DFT results

HSE06 hybrid DFT run on BiSbSTe2 in R3m finished: theoretical band gap = 0.69 eV
DFT-LDA run on rhombohedral ordered Ga0.5Al0.5P0.5Sb0.5(11-20) surface in R3m, 4.1 Å film finished: theoretical band gap = 1.65 eV
MS2 run on rock-salt CsCl in Fm-3m, (110) surface, 7.3 Å film finished: theoretical band gap = 4.55 eV [experimental value: bulk CsCl (CsCl type, Pm-3m): band gap 8.3 eV (mostly low-temperature values)]
r2SCAN meta-GGA run on In4GaSb5 in I-4m2, (100) surface, 9.3 Å film finished: theoretical band gap = 0.76 eV [experimental value: bulk Ga0.2In0.8Sb (alloy, F-43m): band gap 0.23 eV (polycrystal, 300 K, electrical and optical)]
HSE06@PBE run on NaZnF3 in Pnma, (001) surface, 10.8 Å film finished: theoretical band gap = 6.18 eV
GGA-PBEsol run on Au in Fm-3m, (111) surface, 21.2 Å film finished: theoretical band gap = 0.00 eV [experimental value: bulk Au (Fm-3m): band gap 0 eV (a metal, no gap)]
DFT-LDA run on tetragonal ordered Sn0.5Si0.5O2 in I41/amd finished: theoretical band gap = 1.82 eV
GGA-PBEsol run on rhombohedral BiAlO3(11-20) surface, 8.1 Å film finished: theoretical band gap = 2.81 eV
HSE06@PBE run on orthorhombic Mg6SiSnGe in Imm2 finished: theoretical band gap = 0.54 eV
HSE06@PBE run on orthorhombic HfSnS4(110) surface in Imma, 7.7 Å film finished: theoretical band gap = 1.81 eV
r²SCAN+D3(BJ) run on Nb2SeS3Br4 in Cm, sheet, 3 layers finished: theoretical band gap = 1.50 eV
PBE+D3(BJ) run on monoclinic ordered SnS0.5Te0.25Se1.25 in Pm finished: theoretical band gap = 0.00 eV